Calculated properties

amorphous In-Ga-Zn oxide (In:Ga:Zn = 1:3:6), Zn atom (bonded to 4 O; 3.47 Å from the defect) at interstitial H (charge -1; as a hydroxyl; nearest metals Zn at 2.5 Å, Ga at 2.5 Å, Zn at 2.5 Å, Ga at 2.7 Å and Zn at 3.0 Å); LAK on r2SCAN geometries (remark: such values missed their lab check; a learned potential made the glass; metals trap two of the electrons, and in HSE06 such forms are almost never as stable as charge +1; includes a lasting rearrangement of the glass); ⁶⁷Zn quadrupole coupling C_Q (eQV_zz/h): 28.3 MHz
amorphous Ga-Zn mixed oxide with a molar Ga-to-Zn ratio of 1:1, Zn atom (bonded to 4 O; 2.49 Å from the defect) (the higher in coupling of 2 such) at interstitial H (charge +1; as a hydroxyl; nearest metals Zn at 2.4 Å, Zn at 2.5 Å, Zn at 2.5 Å, Ga at 3.0 Å and Zn at 3.0 Å); r2SCAN (remark: such values missed their lab check; a learned potential made the glass); ⁶⁷Zn quadrupole coupling C_Q (eQV_zz/h): 11.3 MHz; asymmetry ηQ of the quadrupole coupling tensor: 0.82
non-crystalline In–Ga–Zn oxide with [In]:[Ga]:[Zn] = 1:4:1, Zn atom (with a share of the trapped electrons; neighbours O at 1.98 and 2.07 Å; nearest metal Ga at 2.47 Å; 1.25 Å from the defect) at an O vacancy (charge 0; the missing O was bonded to 2 Ga and 1 Zn; nearest metals Zn at 1.3 Å, Ga at 1.5 Å, Ga at 2.9 Å, Ga at 3.2 Å and Ga at 3.3 Å); LAK on r2SCAN geometries (remark: such values missed their lab check; a learned potential made the glass; the sign means little, as η is near 1); ⁶⁷Zn quadrupole coupling C_Q (eQV_zz/h): -33.8 MHz; asymmetry ηQ of the quadrupole coupling tensor: 0.93
amorphous Ga-Zn mixed oxide with a molar Ga-to-Zn ratio of 1:2, Zn atom (bonded to 4 O; 2.39 Å from the defect) (the higher in coupling of 2 such) at interstitial H (charge -1; as a hydroxyl; nearest metals Zn at 2.4 Å, Zn at 2.4 Å, Zn at 2.4 Å, Zn at 2.7 Å and Ga at 2.9 Å); LAK on r2SCAN geometries (remark: such values missed their lab check; a learned potential made the glass; it may ionize in a larger cell; metals trap two of the electrons, and in HSE06 such forms are almost never as stable as charge +1; includes a lasting rearrangement of the glass); ⁶⁷Zn quadrupole coupling C_Q (eQV_zz/h): 38.3 MHz
amorphous Ga-Zn mixed oxide with a molar Ga-to-Zn ratio of 1:5, Zn atom (bonded to 4 O at 1.94 to 2.03 Å), undefected host, quenched structure no. 6; r2SCAN (remark: such values missed their lab check; a learned potential made the glass); ⁶⁷Zn quadrupole coupling C_Q (eQV_zz/h): -16.5 MHz; asymmetry ηQ of the quadrupole coupling tensor: 0.52
amorphous In-Zn mixed oxide with a molar In-to-Zn ratio of 1:5, Zn atom (neighbours O at 1.94, 2.01 and 2.04 Å; H at 1.66 Å; nearest metal Zn at 2.73 Å; 1.66 Å from the defect) at an O vacancy holding two H (charge 0; as two H on metals; the missing O was bonded to 4 Zn; nearest metals Zn at 1.9 Å, Zn at 1.9 Å, Zn at 2.3 Å, Zn at 2.4 Å and Zn at 3.1 Å); HSE06 on r2SCAN geometries (remark: such values missed their lab check; a learned potential made the glass); ⁶⁷Zn quadrupole coupling C_Q (eQV_zz/h): 9.8 MHz; asymmetry ηQ of the quadrupole coupling tensor: 0.84
amorphous In-Zn mixed oxide with a molar In-to-Zn ratio of 1:3, Zn atom (bonded to 4 O; to 5 O without the defect; 3.69 Å from the defect) at an O vacancy (charge 0; the missing O was bonded to 1 In and 3 Zn; nearest metals Zn at 1.5 Å, Zn at 1.5 Å, In at 2.1 Å, Zn at 2.5 Å and Zn at 3.0 Å); r2SCAN (remark: such values missed their lab check; a learned potential made the glass; it may ionize in a larger cell); ⁶⁷Zn quadrupole coupling C_Q (eQV_zz/h): 28.0 MHz; asymmetry ηQ of the quadrupole coupling tensor: 0.69
amorphous In-Zn mixed oxide with a molar In-to-Zn ratio of 2:1, Zn atom (bonded to 4 O; 3.72 Å from the defect) at an O vacancy with one H 3.7 Å away (charge -1; as H on metal; the missing O was bonded to 1 In and 2 Zn; the metals nearest to the vacant site are Zn at 1.7 Å, In at 1.8 Å, Zn at 1.8 Å, Zn at 3.0 Å and In at 3.4 Å); LAK on r2SCAN geometries (remark: such values missed their lab check; a learned potential made the glass; it may ionize in a larger cell; metals trap two of the electrons, and in HSE06 such forms are almost never as stable as charge +1); ⁶⁷Zn quadrupole coupling C_Q (eQV_zz/h): 20.5 MHz
amorphous In-Zn oxide (In:Zn = 1:2), Zn atom (bonded to 5 O at 1.89 to 2.40 Å), defect-free, quenched sample 4; r2SCAN (remark: such values missed their lab check; a learned potential made the glass); ⁶⁷Zn quadrupole coupling C_Q (eQV_zz/h): -28.7 MHz; asymmetry ηQ of the quadrupole coupling tensor: 0.50
amorphous In-Ga-Zn oxide (In:Ga:Zn = 1:1:2), Zn atom (bonded to 4 O; 3.07 Å from the defect) at interstitial H (charge +1; as a hydroxyl; nearest metals Zn at 2.4 Å, Zn at 2.6 Å, Zn at 2.8 Å, Ga at 2.9 Å and In at 3.0 Å); LAK on r2SCAN geometries (remark: such values missed their lab check; a learned potential made the glass; includes a lasting rearrangement of the glass); ⁶⁷Zn quadrupole coupling C_Q (eQV_zz/h): 20.2 MHz
non-crystalline In–Ga–Zn oxide with [In]:[Ga]:[Zn] = 2:1:3, Zn atom (bonded to 4 O; 3.55 Å from the defect) at interstitial H (charge -1; as H on metal; nearest metals In at 1.9 Å, In at 2.0 Å, In at 3.0 Å, Zn at 3.5 Å and Zn at 3.6 Å); r2SCAN (remark: such values missed their lab check; a learned potential made the glass; usually not the lowest form at this charge; includes a lasting rearrangement of the glass); ⁶⁷Zn quadrupole coupling C_Q (eQV_zz/h): -18.9 MHz; asymmetry ηQ of the quadrupole coupling tensor: 0.67
non-crystalline In–Ga–Zn oxide with [In]:[Ga]:[Zn] = 5:1:6, Zn atom (bonded to 5 O; 3.38 Å from the defect) at interstitial H (charge -1; as H on metal; nearest metals Zn at 1.6 Å, In at 2.0 Å, In at 3.3 Å, In at 3.3 Å and Zn at 3.4 Å); r2SCAN (remark: such values missed their lab check; a learned potential made the glass; usually not the lowest form at this charge); ⁶⁷Zn quadrupole coupling C_Q (eQV_zz/h): -4.7 MHz; asymmetry ηQ of the quadrupole coupling tensor: 0.61
non-crystalline In–Ga–Zn oxide with [In]:[Ga]:[Zn] = 3:1:2, Zn atom (bonded to 4 O; 3.56 Å from the defect) at an O vacancy (charge 0; the missing O was bonded to 1 In and 2 Zn; nearest metals Zn at 1.7 Å, Zn at 1.8 Å, In at 1.8 Å, In at 3.2 Å and Ga at 3.5 Å); r2SCAN (remark: such values missed their lab check; a learned potential made the glass); ⁶⁷Zn quadrupole coupling C_Q (eQV_zz/h): -31.1 MHz; asymmetry ηQ of the quadrupole coupling tensor: 0.61
amorphous In-Zn mixed oxide with a molar In-to-Zn ratio of 1:1, Zn atom (bonded to 3 O at 1.87 to 1.93 Å), undefected host, quenched structure no. 5; HSE06 on r2SCAN geometries (remark: such values missed their lab check; a learned potential made the glass); ⁶⁷Zn quadrupole coupling C_Q (eQV_zz/h): 52.1 MHz
amorphous Ga-Zn mixed oxide with a molar Ga-to-Zn ratio of 2:1, Zn atom (bonded to 4 O; 3.57 Å from the defect) at an O vacancy (charge 0; the missing O was bonded to 3 Ga; nearest metals Ga at 1.4 Å, Ga at 1.6 Å, Ga at 2.0 Å, Zn at 3.4 Å and Ga at 3.5 Å); LAK on r2SCAN geometries (remark: such values missed their lab check; a learned potential made the glass); ⁶⁷Zn quadrupole coupling C_Q (eQV_zz/h): -26.2 MHz
non-crystalline In–Ga–Zn oxide with [In]:[Ga]:[Zn] = 2:3:1, Zn atom (bonded to 5 O at 1.99 to 2.12 Å), undefected host, quenched structure no. 3; HSE06 on r2SCAN geometries (remark: such values missed their lab check; a learned potential made the glass); ⁶⁷Zn quadrupole coupling C_Q (eQV_zz/h): 20.9 MHz
reduced-density amorphous InGaZnO4 (ρ = 5.53 g cm⁻³), Zn atom (bonded to 5 O; 2.88 Å from the defect) at two interstitial H from a split H2 (charge 0; as one H on metal and a hydroxyl; the metals nearest to either H are Zn at 1.6 Å, Ga at 2.4 Å, Zn at 2.5 Å, Ga at 2.6 Å and Zn at 2.7 Å); r2SCAN (remark: such values missed their lab check; a learned potential made the glass; the sign means little, as η is near 1); ⁶⁷Zn quadrupole coupling C_Q (eQV_zz/h): 17.1 MHz; asymmetry ηQ of the quadrupole coupling tensor: 0.99
non-crystalline In–Ga–Zn oxide with [In]:[Ga]:[Zn] = 1:1:4, Zn atom (neighbours O at 1.85, 1.86 and 2.01 Å; nearest metal Zn at 2.86 Å; 2.15 Å from the defect) at an O vacancy (charge +2; the missing O was bonded to 1 In and 3 Zn; nearest metals Zn at 1.8 Å, Zn at 2.0 Å, Zn at 2.2 Å, In at 2.4 Å and Ga at 3.5 Å); LAK on r2SCAN geometries (remark: such values missed their lab check; a learned potential made the glass; the sign means little, as η is near 1); ⁶⁷Zn quadrupole coupling C_Q (eQV_zz/h): 45.0 MHz; asymmetry ηQ of the quadrupole coupling tensor: 0.90
amorphous In-Zn mixed oxide with a molar In-to-Zn ratio of 5:1, Zn atom (bonded to 4 O; 3.91 Å from the defect) at an O vacancy holding two H (charge +2; as one H on metal and a hydroxyl; the missing O was bonded to 3 In; nearest metals In at 2.0 Å, In at 2.3 Å, In at 2.7 Å, Zn at 2.8 Å and In at 3.5 Å); LAK on r2SCAN geometries (remark: such values missed their lab check; a learned potential made the glass); ⁶⁷Zn quadrupole coupling C_Q (eQV_zz/h): 19.7 MHz
non-crystalline In–Ga–Zn oxide with [In]:[Ga]:[Zn] = 2:1:2, Zn atom (bonded to 4 O at 1.95 to 2.00 Å), undefected host, quenched structure no. 7; r2SCAN (remark: such values missed their lab check; a learned potential made the glass; the sign means little, as η is near 1); ⁶⁷Zn quadrupole coupling C_Q (eQV_zz/h): 12.5 MHz; asymmetry ηQ of the quadrupole coupling tensor: 0.91
non-crystalline In–Ga–Zn oxide with [In]:[Ga]:[Zn] = 3:2:1, Zn atom (bonded to 4 O; 2.71 Å from the defect) at interstitial H (charge +1; as a hydroxyl; nearest metals Zn at 2.4 Å, In at 2.5 Å, Zn at 2.5 Å, Ga at 2.6 Å and Zn at 2.7 Å); r2SCAN (remark: such values missed their lab check; a learned potential made the glass); ⁶⁷Zn quadrupole coupling C_Q (eQV_zz/h): 19.4 MHz; asymmetry ηQ of the quadrupole coupling tensor: 0.57
non-crystalline In–Ga–Zn oxide with [In]:[Ga]:[Zn] = 10:1:1, Zn atom (bonded to 5 O at 1.91 to 2.30 Å), undefected host, quenched structure no. 5; HSE06 on r2SCAN geometries (remark: such values missed their lab check; a learned potential made the glass); ⁶⁷Zn quadrupole coupling C_Q (eQV_zz/h): -27.4 MHz
amorphous Ga-Zn mixed oxide with a molar Ga-to-Zn ratio of 5:1, Zn atom (bonded to 5 O; to 4 O without the defect; 3.73 Å from the defect) at an O vacancy with one H 2.9 Å away (charge -1; as H on metal; the missing O was bonded to 3 Ga; the metals nearest to the vacant site are Ga at 1.5 Å, Ga at 1.6 Å, Ga at 2.1 Å, Ga at 3.1 Å and Ga at 3.5 Å); LAK on r2SCAN geometries (remark: such values missed their lab check; a learned potential made the glass; metals trap two of the electrons); ⁶⁷Zn quadrupole coupling C_Q (eQV_zz/h): 12.2 MHz